Calculated properties

| Compound | Case | Method | Remark | Kinetic energy of the H2O centre-of-mass motion normal to the surface after 8.03 fs [eV] | Kinetic energy of the H2O centre-of-mass motion normal to the surface after 17.26 fs [eV] | Kinetic energy of the H2O centre-of-mass motion normal to the surface after 28.34 fs [eV] | Kinetic energy of the H2O centre-of-mass motion normal to the surface after 46.98 fs [eV] | Kinetic energy of the H2O centre-of-mass motion normal to the surface after 93.32 fs [eV] | Kinetic energy of the H2O centre-of-mass motion normal to the surface after 120.32 fs [eV] |
|---|---|---|---|---|---|---|---|---|---|
| initially bare amorphous HfO2, then modified (added HBr: 5.0 per nm²) | recoil ejection of H2O from the surface, kick along the outward normal to the group H2O as a whole, which has 1 O-Hf bond to the surface and whose O lies 3.60 Å below the highest atom, 1.19 nm² cell at 0 K, one trajectory after a recoil of 4.162 eV | r²SCAN molecular dynamics | may be off, as the trajectory didn't conserve energy well; a learned potential made the glass | 3.69 | 2.38 | 1.19 | 0.22 | 0.28 | 0.34 |